Simulation summary

We ran OFR2 on the tetragonal Ca4ZnAl(110) surface [P4/mmm, tetragonal] (13.0-Å-thick slab) (remark: doubtful: it includes the strain energy of another functional's geometry) and found that its surface formation energy is 0.63 J/m2.
We ran r2SCAN+D4 on the monoclinic Cd3O2Cl2(001) surface [P2_1/c, monoclinic] (8.9-Å-thick slab) (remark: doubtful: it includes the strain energy of another functional's geometry) and found that its surface formation energy is 0.75 J/m2.
We ran r2SCAN+SOC on the tetragonal ScRu2Ga2(100) surface [P4/mbm, tetragonal] (10.6-Å-thick slab) (remark: doubtful: it includes the strain energy of another functional's geometry) and found that its surface formation energy is 2.21 J/m2.
When the hexagonal ordered ScTe0.5S0.5(11-20) surface [P6_3/mmc, hexagonal] (9.5-Å-thick slab) is calculated with HISS (remark: doubtful: it includes the strain energy of another functional's geometry), the surface formation energy is 0.91 J/m2.
We ran MACE-MPA-0 (machine-learned potential) on the (100) surface of YNbSn [P4/nmm] (10.4 Å film) and found that its surface formation energy is 1.32 J/m2.
When the rhombohedral BaNiGe2(10-10) surface [R-3m, rhombohedral] (11.7-Å-thick slab) is calculated with MACE-MPA-0 (machine-learned potential), the surface formation energy is 0.72 J/m2.
We ran HISS on the monoclinic SrAsH(110) surface [P2_1/m, monoclinic] (12.6-Å-thick slab) (remark: doubtful: it includes the strain energy of another functional's geometry) and found that its surface formation energy is 0.33 J/m2.
When the tetragonal LaNiSiN(100) surface [P4/nmm, tetragonal] (7.6-Å-thick slab) is calculated with r2SCAN meta-GGA, the surface formation energy is 1.60 J/m2.
When the orthorhombic Rb2AgNbS4(010) surface [Fddd, orthorhombic] (10.1-Å-thick slab) is calculated with r2SCAN meta-GGA, the surface formation energy is 0.25 J/m2.
When the orthorhombic SrCuZn3(100) surface [Cmcm, orthorhombic] (6.0-Å-thick slab) is calculated with r2SCAN+D3(BJ), the surface formation energy is 1.04 J/m2.
We ran r2SCAN meta-GGA on the monoclinic AuAg6Zn2(001) surface [C2/m, monoclinic] (9.5-Å-thick slab) and found that its surface formation energy is 1.01 J/m2.
We ran r2SCAN meta-GGA on the tetragonal BaGa(100) surface [I4/mmm, tetragonal] (7.3-Å-thick slab) and found that its surface formation energy is 0.64 J/m2.
We ran MACE-MPA-0 (machine-learned potential) on the trigonal Mn2Fe5Co(11-20) surface [P3m1, trigonal] (6.1-Å-thick slab) and found that its surface formation energy is 2.57 J/m2.
When the trigonal Ir2Cu3Al3(11-20) surface [P3m1, trigonal] (4.2-Å-thick slab) is calculated with SevenNet-0 (machine-learned potential), the surface formation energy is 1.39 J/m2.
When the tetragonal RhNi4Cu4(100) surface [I4/mmm, tetragonal] (7.6-Å-thick slab) is calculated with r2SCAN meta-GGA, the surface formation energy is 2.04 J/m2.
When the monoclinic Ca2Pd6Sb(100) surface [C2/m, monoclinic] (19.0-Å-thick slab) is calculated with rev-vdW-DF2 (remark: doubtful: it includes the strain energy of another functional's geometry), the surface formation energy is 1.27 J/m2.
When the (001) surface of HfSn2SiO8 [Immm] (10.0 Å film) is calculated with rMS-RPBEl (remark: doubtful: it includes the strain energy of another functional's geometry), the surface formation energy is 0.94 J/m2.
When the trigonal Y3PSe2(11-20) surface [P-3m1, trigonal] (8.0-Å-thick slab) is calculated with r2SCAN meta-GGA, the surface formation energy is 1.22 J/m2.
We ran r2SCAN+rVV10 on the L21 HfNi2Sn(110) surface (11.0-Å-thick slab) and found that its surface formation energy is 1.91 J/m2.
We ran DFT-LDA on the orthorhombic Ba4AsSe2(010) surface [Cmcm, orthorhombic] (15.1-Å-thick slab) (remark: doubtful: it includes the strain energy of another functional's geometry) and found that its surface formation energy is 0.65 J/m2.
We ran DFT (PBEsol) on the monoclinic Cs3IrF6(010) surface [C2/m, monoclinic] (9.6-Å-thick slab) and found that its surface formation energy is 0.30 J/m2.
We ran HSEsol on the monoclinic MgCdHgTe3(010) surface [Cm, monoclinic] (6.9-Å-thick slab) (remark: doubtful: it includes the strain energy of another functional's geometry) and found that its surface formation energy is 0.30 J/m2.
When the orthorhombic Ca2CdSb2(010) surface [Cmc2_1, orthorhombic] (8.6-Å-thick slab) is calculated with HSE12+SOC (remark: doubtful: it includes the strain energy of another functional's geometry), the surface formation energy is 0.59 J/m2.
When the trigonal platinum monoboride(10-10) surface [P-3m1, trigonal] (13.3-Å-thick slab) is calculated with DFT (PBEsol), the surface formation energy is 1.78 J/m2.